First-principles data

C13H12N2O3 in P-1 by r2SCAN+rVV10 => nearest neighbours (H–N) 1.03 Å, nearest neighbours (C–H) 1.08 Å, nearest neighbours (C–O) 1.21 Å, nearest neighbours (C–N) 1.34 Å